{"compound": "LaThB4C4", "space_group": "No. 83", "method": "r²SCAN", "ΔH_f [eV atom⁻¹]": -0.5}
{"compound": "CaTlP", "space_group": "No. 129", "method": "r2SCAN+rVV10", "ΔH_f [eV atom⁻¹]": -0.8}
{"compound": "Li3Ag4In", "space_group": "No. 229", "method": "r²SCAN", "ΔH_f [eV atom⁻¹]": -0.2}
{"compound": "ordered Sn0.5Ge0.5I2", "space_group": "No. 4", "method": "HSE06+D3", "ΔH_f [eV atom⁻¹]": -0.4}